Q: What does DFT-r2SCAN give for a neutral Ru vacancy in Ba2RuH6 (space group Fm-3m) (36-atom cell)?
A: The total spin moment per cell is 2 Bohr magnetons.

Q: What does DFT-PBEsol give for Co substituting for Ga in Rb3GaF6 (space group P-1) (1 in 4)?
A: The total spin moment per cell is 4 Bohr magnetons and the max. atomic spin moment ms is 3.080 Bohr magnetons.